First-principles data

With DLPNO-CCSD(T)/CBS//B3LYP-D4 plus ωB97M-V/SMD solvation with no outer waters, we obtain for the aqueous equilibrium [As(C2O4)(OH)4]⁻ + C2H2O4 ⇌ [As(C2O4)2(OH)2]⁻ + 2 H2O (ligand, in any protonation state: oxalate) (remark: not checked against measurements, and ωB97M-V/SMD's mean absolute error on binding constants is 9.3 log units) a decimal logarithm of the equilibrium constant K at 25 °C of 5.1.
With HSE06, we obtain for Ca_Ga in β-Ga2O3 (space group #12) (Ga site with O coordination number 6 and average bond distance 2.00 Å, supercell moment 1 μB for charge 0, 0 μB for charge -1) a (0/-) thermodynamic transition level above the valence band edge of 0.77 eV and a (0/-) thermodynamic transition level below the conduction band edge of 3.44 eV.
With DD-r2SCAN, we obtain for the Ga_Si-C_O associate in alpha-quartz SiO2 (space group #154) (most stable geometry for each charge state) (remark: the supercell may bias an open shell's anisotropy; not checked against measurements) a P_min (q = -1, EF at VBM), lowest principal value of the elastic dipole tensor Pij (P > 0 for expansion) of 1.0 eV, a middle eigenvalue of the elastic dipole tensor, charge state -1, EF at the valence band maximum (positive for lattice expansion) of 4.0 eV and a largest principal value of the elastic dipole tensor in charge state -1 with the Fermi level at the VBM (positive for lattice expansion) of 9.8 eV.
With PBEsol, we obtain for the band of the antisymmetric C-H stretch of CH3 bonded to C (one mode per cell) at the reacting site before the step Et* → CH2=CH2* + H* (earlier: Et is adsorbed alone) on bare Mo(110) (1.1 nm² cell) (remark: such values missed their lab check in r2SCAN+rVV10) a harmonic wavenumber of 3055 cm-1.